With DFT-r2SCAN, we obtain for a S atom occupying a N lattice site adjacent to a Si atom occupying an Al lattice site (SN–SiAl) in aluminium nitride (charge 0, C1 but nearly Cs symmetry, atom: the defect's Si, with 3 N, 2 Al and 1 S as neighbours) an on-site IFC along the stiffest principal axis (rest of the lattice fixed) of 27.6 eV/Å², an intermediate principal value of the onsite force-constant tensor Φii (all other atoms clamped) of 26.1 eV/Å² and an on-site IFC (softest axis, other atoms fixed) of 18.9 eV/Å².
Calculations on a Mn atom occupying a Te lattice site (MnTe) in alpha-tellurium(IV) oxide with r²SCAN with HSE06 band edges (remark: this method missed its lab check on levels) yield a ZPL energy for hole capture by the -2 charge state of 2.37 eV, a relaxation energy for hole capture in charge state -2 of 0.96 eV and a crossing-point barrier for nonradiative multiphonon hole capture by the center in charge state -2 of 0.52 eV.
With r²SCAN+rVV10, we obtain for an N atom (bonded to 2 C and Al, and to Hf of the surface) of intact adsorbed Al(NMe2)3 on HfO2 (amorphous, 6.7 surface OH per nm²) (coverage = 0.84/nm2) (remark: one small patch, and a learned potential made the glass; at best metastable, as a reacted form is lower) a length of the shortest nitrogen–carbon bond of 1.48 Å, a maximum N–C bond length of 1.49 Å, a r(N-Al) of 1.91 Å, a distance from adsorbate N to the bonded surface Hf atom of 2.45 Å and a height relative to the topmost heavy atom of the surface before adsorption of -0.6 Å.
Calculations on the band of the C-H stretch of CH3 bonded to C (the higher in wavenumber of 2 such; one mode per cell) at the reacting site after the step AlMe2(OiPr) → AlMe(OiPr)* + Me* on bare Ru(0001) (1.0 nm² cell) with r²SCAN+rVV10 (remark: such values missed their lab check in r2SCAN+rVV10; the product may have lower forms) yield a harmonic vibrational wavenumber ν̃ of 3043 cm⁻¹, an anharmonic frequency (Morse estimate) of 2915 cm⁻¹ and an ω_harm (D in place of H) of 2231 cm⁻¹.
Calculations on O interstitial near the amorphous La2O3/amorphous SiO2 interface (2.0 Å into the amorphous SiO2 from interface 1, bonded to 1 La + 1 O + 1 Si at charge 0, bonded to 2 Si at charge -2) with DFT-HSE06 (remark: one site in one model; includes a wider rearrangement of the stack; the defect moves or rebonds away from this site; not converged with the cell's size; its depth differs with its charge; this method missed its lab check) yield a U_eff (q = -1) of -1.81 eV.
Calculations on the reaction SiH2Cl* → SiH2* + Cl* (decomposition of an adsorbed fragment; the group's Cl moves to a surface Si atom that is three or more bonds from its site, and its Si atom bonds to a surface Si atom that is two bonds from its site) at the two atoms of one dimer (Si-SiH2Cl and Si-Cl) on otherwise uncovered Si(001)-2×1 surface, one P atom buried just below the reacting site (cell cross-section 2.36 nm² parallel to the surface) with RPBE//r²SCAN+rVV10 (remark: r2SCAN+rVV10 missed its lab check on barriers; the reference surface relaxed to a lower form) yield an activation energy (largest minimum-to-saddle rise) of 0.38 eV.
Calculations on the band of the O-H stretch of weakly hydrogen-bonded OH bonded to two Ir (one mode per cell) at the reacting site after the step H2O → OH* + H* (H2O dissociates at a bond to H) on bare Ir(111) (1.0 nm² cell) with rev-vdW-DF2 (remark: the product may have lower forms) yield a mean length of the bonds involved in the stretch of 0.985 Å.
With LAK ΔSCF on r²SCAN geometries, we obtain for an O atom (neighbours Ga at 1.83 Å (which has 4 O), Zn at 1.90 Å (4 O), Zn at 2.09 Å (3 O); 2.58 Å from the defect) at an O vacancy with one H 2.1 Å away (charge -1; as H on metal; the missing O was bonded to 1 Ga and 2 Zn; the metals nearest to the vacant site are Ga at 1.4 Å, Zn at 1.7 Å, Zn at 1.7 Å, Zn at 2.9 Å and Ga at 3.2 Å) in amorphous Ga-Zn oxide (Ga:Zn = 1:5) (remark: not checked against measurements; a learned potential made the glass; metals trap two of the electrons, and in HSE06 such forms are almost never as stable as charge +1; without the cell's charged background, about 0.2 eV higher per unit of positive charge) an O 1s core-level binding energy shift relative to the O average in the defect-free film of -0.58 eV.
With rev-vdW-DF2, we obtain for an ordered monolayer of the phosphonic acid C6H7O3P (R-PO(OH)2 → RPO3H* + ½ H2, R = phenyl) on adsorbate-free Pd(111) surface (grafting density 4.36 molecules/nm², 2 per simulation cell) (remark: this kind of calculation missed its lab check; r2SCAN+rVV10's magnetism here may be an artefact; such tilts were far too large; without spin, though the layer may be magnetic) an average inclination of the tails to the substrate normal of 10 deg.
Calculations on layered hexagonal (held flat) AlN with Mg on 37.5% of the cation sites and Mo on 12.5% of the cation sites (stress-free, one quasi-random Al24Mg18Mo6N48 cell) with r²SCAN+rVV10 (remark: not checked against measurements; an electronic state is unsure; a structure has almost no gap, so the k-mesh may be too coarse; a structure wasn't relaxed in its final electronic state; sensitive to the k-mesh or electronic state) yield an energy relative to the wurtzite phase of 13.1 meV per formula unit.
Calculations on SiH3CH3(ads) on (Co,Si)-terminated CoSi(100) with preadsorbed Co (20.5 nm⁻²) (1.17 nm² of surface per periodic cell) with rev-vdW-DF2 (remark: a pose with a barely broken bond is lower; an adsorbed state may be short-lived; it may split as it lands) yield a minimum bond length from adsorbed-species silicon to surface cobalt of 2.30 Å, a minimum bond length from adsorbed-species hydrogen to surface cobalt of 1.54 Å, a length of the C–H bond in the adsorbed state of 1.10 Å, a length of the C–Si bond in the adsorbed state of 1.88 Å and a longest silicon-hydrogen bond length in the adsorbate of 1.77 Å.
With DFT-HSE06, we obtain for O interstitial near the amorphous Hf0.5Zr0.5O2/amorphous SiO2 interface (4.0 Å into the amorphous Hf0.5Zr0.5O2 from interface 1, bonded to 3 Hf + 1 O at charge +2, bonded to 1 Hf + 1 Si at charge -2, Fermi level at the VBM of amorphous Hf0.5Zr0.5O2, against O2 molecules) (remark: one site in one model; includes a wider rearrangement of the stack; not converged with the cell's size; its depth differs with its charge; not checked against measurements) a formation energy, charge state -1 of 3.11 eV and a formation energy, charge state -2 of 4.06 eV.
Calculations on gaseous SiMe2(OtBu) (name: (tert-butoxo)dimethylsilicon) with binary-encounter-Bethe (BEB) theory on G0W0 levels//ωB97X-D3(BJ) (remark: not checked against measurements) yield a 50 eV total electron ionisation (EI) cross-section of 22.2 Å², a 70 eV total electron ionisation (EI) cross-section of 23.4 Å², a 100 eV total electron ionisation (EI) cross-section of 22.6 Å², a 200 eV total electron ionisation (EI) cross-section of 17.8 Å², a 500 eV total electron ionisation (EI) cross-section of 10.3 Å² and a 1000 eV total electron ionisation (EI) cross-section of 6.24 Å².
With optB88-vdW//rev-vdW-DF2, we obtain for H2 on F-precovered Rh(111) (11.9 F/nm²) (1.01 nm² of surface per periodic cell) (remark: a rough estimate, and no saddle) a barrier to passage of the molecule through the surface layer, measured from the gas phase of 0.20 eV.
Calculations on HfO2 (tetragonal, P42/nmc, (100) orientation) between the N-terminated (111) faces of two TiN electrodes shorted together (single-domain abrupt model, 8 cation planes, clamped to the polar phase's lattice, pseudocubic indices, fourfold axis in-plane along the polar phase's long axis, rock-salt TiN strained to the film) with LDA on r²SCAN+rVV10 geometries (remark: the same calculation in HSE06 missed its lab check; an electrode reconstructed) yield an n-type Schottky barrier height ΦBn (mean of the two interfaces) of 1.58 eV and an average p-type Schottky barrier height of the two interfaces of 2.80 eV.
Calculations on Co in place of Ti at the coincidence-lattice heterointerface of C54 TiSi2(001) and Ta-terminated WC-type TaN(0001) (1.38 nm² per solute atom, 7:19 coincidence of surface unit cells, 4.2° in-plane rotation, strain in TaN of -1.2% and -1.8%, a-axis shortest and c-axis longest) with DFT-r2SCAN (remark: not checked against measurements; an idealized interface, with no sites tried inside the TaN; may depend strongly on the coverage; the host has moments that may be an artifact) yield a min E_seg vs. substitutional solute in bulk TiSi2 (E_seg < 0: segregation favored) of -1.82 eV.
Calculations on a Ti atom occupying a Ga lattice site adjacent to a Ga monovacancy (TiGa–VGa) in β-gallia (charge +1, spin 1/2, on the Ga site with 4 O at a mean 1.84 Å and the Ga site with 4 O at a mean 1.84 Å, about C2 symmetry, nucleus: O with 2 Ga at 1.87 to 2.03 Å and 1 Ti at 2.05 Å, 3.15 Å from the atom with the most spin, mean of 2 alike) with DFT-HSE06 (remark: the ground state is unsure; may be spin-contaminated) yield a spin-up minus spin-down p occupation in the atom's PAW sphere of -0.427 electrons.
With ωB97M-V/SMD//B3LYP-D4 with no outer waters, we obtain for [MoO3(C7H4O3)(H2O)]²⁻(aq) (distorted octahedral, singlet, ligand bound by 1 carboxyl O and 1 phenolic O; ligand, in any protonation state: salicylate) an IAO net charge q(Mo) of 1.79 e, an intrinsic atomic orbital charge on the salicylate ligand of -1.44 e, an avg. O(oxo) IAO charge of -0.81 e, a net IAO charge on the coordinated water molecule of 0.08 e and a most positive H atomic charge (IAO) of 0.419 e.
With rev-vdW-DF2, we obtain for N(CH3)2/Si-terminated Mo3Si(110) with an C precoverage of 8.9 nm⁻² (1.35 nm² of surface per periodic cell) (remark: this method missed its lab check on clean surfaces; the surface itself rearranges; may include a further rebuilding of the surface) a formation energy referenced to gas-phase CH4, NH3 and H2 of 0.52 eV and a ΔE_ads relative to the clean surface (positive = weaker adsorption) of -0.45 eV.
With r²SCAN-D4//ωB97X-D3(BJ), we obtain for the reactant complex of the gas-phase oxidative addition Rh(EtCp)(CO) + PH3 → RhH(EtCp)(PH2)(CO) (multiplicity = 1) (remark: not checked against measurements) an enthalpy at 298 K with respect to the infinitely separated reactants of -205.5 kJ mol⁻¹.
With DFT-HSE06, we obtain for a Ge dangling bond (backed by two Si and one Ge) with added NH2 near the interface of SiO2 on relaxed Si0.5Ge0.5(001) (within Si0.5Ge0.5, 0.9 Å from interface no. 1) (remark: one site in one model; one charge is only metastable; a lower structure may be missing; the passivant also bonds to other atoms; its rebonding leaves an atom further out short of a bond; this method missed its lab check) an ε(+2/+1) − E_VBM, Si0.5Ge0.5 of -0.24 eV and an ε(+1/0) − E_VBM, Si0.5Ge0.5 of -0.09 eV.
With LAK on r²SCAN geometries, we obtain for an O atom (bonded to 1 Ga and 2 Zn; 2.55 Å from the defect) at an O vacancy holding one H (charge -1; as H on metal; the missing O was bonded to 3 Ga; nearest metals Ga at 1.5 Å, Ga at 1.9 Å, Ga at 2.0 Å, Zn at 2.5 Å and Zn at 3.4 Å) in amorphous Ga-Zn mixed oxide with a molar Ga-to-Zn ratio of 1:2 (remark: such values missed their lab check; a learned potential made the glass; it may ionize in a larger cell; metals trap two of the electrons, and in HSE06 such forms are almost never as stable as charge +1) a C_Q (e²qQ/h) of ¹⁷O of 4.57 MHz.
With DFT-HSE06, we obtain for a vanadium atom occupying a La lattice site in hexagonal lanthanum(III) oxide (P-3m1) (spin-polarized, total moment 1 μB at charge state +3 and 0 μB at charge state +2) (remark: the host itself traps this carrier about as well) a (3+/2+) level relative to the valence band maximum of 0.49 eV and a (3+/2+) level's depth below the conduction band minimum of 4.75 eV.
Calculations on interstitial H near the interface of amorphous Al2O3 on β-Ga2O3(-201) (0.2 Å into the β-Ga2O3 from interface 1, bonded to 1 O at charge +1, bonded to 3 Al at charge -1) with TASK (remark: one site in one model; its depth differs with its charge; the same calculation in HSE06 missed its lab check) yield a U_eff (q = 0) of -3.67 eV.